Calculated properties

DFT (HSE06) run on wolframite-type MnWO4, start: HSE06 finished: band gap of the HSE06 run from which G0W0 starts = 3.26 eV